Computed values

r2SCAN+U predicts that Ac5Np2O12 in P1 has an onset of opposite-spin states below the top of the valence band of 1.34 eV and an opposite-spin conduction band edge above the CBM of 0.60 eV.
r2SCAN+rVV10 predicts that MnAu2(CN)8·8H2O in P-1 has an onset of opposite-spin states below the top of the valence band of 2.68 eV and an opposite-spin conduction band edge above the CBM of 0.00 eV.
r2SCAN predicts that SrCa2F7 in Cm has an onset of opposite-spin states below the top of the valence band of 0.02 eV and an opposite-spin conduction band edge above the CBM of 6.83 eV.
r2SCAN+U+rVV10 gives Cl12MnSn5 in C2/m an onset of opposite-spin states below the top of the valence band of 0.03 eV and an opposite-spin conduction band edge above the CBM of 0.01 eV.
r2SCAN predicts that CaRhF6 in R-3 has an onset of opposite-spin states below the top of the valence band of 0.34 eV and an opposite-spin conduction band edge above the CBM of 2.34 eV.
r2SCAN gives CaK3O8P2 in C2/m an onset of opposite-spin states below the top of the valence band of 0.08 eV and an opposite-spin conduction band edge above the CBM of 5.20 eV.
r2SCAN+rVV10 gives Cr2Se2IBr in Pmm2 an onset of opposite-spin states below the top of the valence band of 0.07 eV and an opposite-spin conduction band edge above the CBM of 1.44 eV.
r2SCAN+U gives Br6NpRb2Tl in P2_1/c an onset of opposite-spin states below the top of the valence band of 1.10 eV and an opposite-spin conduction band edge above the CBM of 0.65 eV.
r2SCAN gives EuLiO4Ti in Pbcm an onset of opposite-spin states below the top of the valence band of 0.84 eV and an opposite-spin conduction band edge above the CBM of 2.02 eV.
r2SCAN+U predicts that CaF5Mo in C2/c has an onset of opposite-spin states below the top of the valence band of 3.14 eV and an opposite-spin conduction band edge above the CBM of 0.33 eV.
r2SCAN+U predicts that KUNb6Cl18 in R3 has an onset of opposite-spin states below the top of the valence band of 0.27 eV and an opposite-spin conduction band edge above the CBM of 0.00 eV.
r2SCAN+rVV10 gives CrKTe3Zn in P2_1/m an onset of opposite-spin states below the top of the valence band of 0.14 eV and an opposite-spin conduction band edge above the CBM of 1.05 eV.
r2SCAN+U predicts that Ba2O6PbPu in Fm-3m has an onset of opposite-spin states below the top of the valence band of 1.23 eV and an opposite-spin conduction band edge above the CBM of 0.67 eV.
r2SCAN+rVV10 gives K4Ce3ScS8 in R-3m an onset of opposite-spin states below the top of the valence band of 0.03 eV and an opposite-spin conduction band edge above the CBM of 0.04 eV.
r2SCAN+U gives CsF6FeIn in C2 an onset of opposite-spin states below the top of the valence band of 1.95 eV and an opposite-spin conduction band edge above the CBM of 0.12 eV.
r2SCAN predicts that alpha-potassium gadolinium tungstate has an onset of opposite-spin states below the top of the valence band of 0.01 eV and an opposite-spin conduction band edge above the CBM of 0.00 eV.